Calculated properties

* InGaZnO$_{4}$ in the amorphous phase, In atom (bonded to 5 O; 3.07 Å from the defect) at interstitial H (charge -1; as H on metal; nearest metals In at 1.8 Å, In at 2.0 Å, Ga at 3.0 Å, Ga at 3.0 Å and In at 3.1 Å): r²SCAN (remark: such values missed their lab check, which had only other elements; a learned potential made the glass; usually not the lowest form at this charge; includes a lasting rearrangement of the glass; the sign means little, as η is near 1) ¹¹⁵In NMR quadrupolar coupling parameter C_Q -212 MHz, electric-field-gradient (EFG) asymmetry η 0.96